First-principles data

amorphous InGaZnO4 of low density (5.24 g/cm³), O atom (bonded to 2 In and 1 Ga; 3.25 Å from the defect) at an O vacancy holding two H (charge 0; as two H on metals; the missing O was bonded to 2 Ga and 1 Zn; nearest metals Zn at 1.7 Å, Ga at 2.0 Å, Ga at 2.7 Å, Zn at 2.8 Å and Zn at 3.5 Å)
functional: r2SCAN
remark: such values missed their lab check; a learned potential made the glass; includes a lasting rearrangement of the glass
¹⁷O NMR quadrupolar coupling parameter C_Q: 4.63 MHz
EFG tensor asymmetry: 0.41